WRhPt3 [No. 15] | DFT-r2SCAN | optical absorption per unit volume of a small spherical particle in water between 400 and 700 nm 7.4 μm²/μm³ | optical absorption per unit volume of a small spherical particle in water between 700 and 1350 nm 2.9 μm²/μm³
MgTi2 [No. 139] | DFT-r2SCAN | mean imaginary dielectric constant ε₂ due to interband transitions at wavelengths of 800 to 2500 nm 38
Sr3SeS2 [No. 71] | r2SCAN+rVV10 shifted to the HSE06 gap | direct absorption onset at α = 1 μm⁻¹ 3.76 eV | calculated excess of the optical onset over the energy gap 0.52 eV | direct absorption onset at α = 10 μm⁻¹ 3.97 eV | direct-transition absorption coefficient α(589 nm) 0.00 per μm | ideal solar cell efficiency for a 0.5 μm thick absorber with direct absorption only 0.4 %
Y2MoCrC3 [Cm] | DFT-r2SCAN | occupied C 2p band center relative to the Fermi level -3.57 eV
Mg5Pd3 [P-62m] | DFT-r2SCAN | optical absorption per unit volume of a small spherical particle in water between 400 and 700 nm 20 μm²/μm³ | optical absorption per unit volume of a small spherical particle in water between 700 and 1350 nm 5.5 μm²/μm³
Rb3U2NpS6 [C2/m] | r2SCAN+rVV10 | plasma frequency 0.69 eV | Fermi velocity v_F (rms) 2.28 ×10⁵ m/s | bulk resistivity × electron mean free path 283 ×10⁻¹⁶ Ω m² | lowest plasma frequency ω_p 0.30 eV | ħω_p (max) 0.83 eV | resistivity × MFP along the best axis 194 ×10⁻¹⁶ Ω m²
MnSO4 [No. 15] | r2SCAN+U | average Mn Bader charge 1.62 e | average S Bader charge 4.08 e | average O Bader charge -1.43 e
Cu3Ni(OH)6Br2 [No. 166] | r2SCAN+U shifted to the HSE06 gap | n_⊥c (λ = 589 nm) 1.97 | refractive index for 589 nm light polarised parallel to the c-axis 1.88
TbCu4In [No. 216] | DFT-r2SCAN (remark: metallic, and in good metals electrons carry most of the heat) | ratio of bulk modulus to shear modulus 2.03 | v_l 4.51 km/s | transverse elastic wave velocity v_t 2.46 km/s | average sound speed v_avg 2.74 km/s | Debye temperature θ_D 328 K | κ_min 0.85 W/(m K)
Zr8Ga4CN3 [No. 164] | DFT-r2SCAN | average Zr Bader charge 1.58 e | average Ga Bader charge -1.13 e | average C Bader charge -2.18 e | average N Bader charge -1.97 e
LiHgNpO5 [No. 15] | DFT-r2SCAN | elastic modulus c46 -0.2 GPa
Sc2MgC [No. 194] | DFT-r2SCAN | electronic density of states at the Fermi level N(E_F) 0.37 per eV per atom